DFT results

## amorphous oxide of Ga and Zn in the atomic ratio 1:2, Zn atom (neighbours O at 1.91, 2.03 and 2.05 Å; H at 1.66 Å; nearest metal Zn at 2.55 Å; 1.66 Å from the defect) at an O vacancy holding two H (charge 0; as two H on metals; the missing O was bonded to 1 Ga and 3 Zn; nearest metals Ga at 1.7 Å, Zn at 2.2 Å, Zn at 2.4 Å, Zn at 2.5 Å and Zn at 3.3 Å)
LAK ΔSCF on r2SCAN geometries results
remark: not checked against measurements; a learned potential made the glass; includes a lasting rearrangement of the glass
Zn 2p XPS binding energy shift vs. the mean over Zn atoms in the defect-free film: 0.30 eV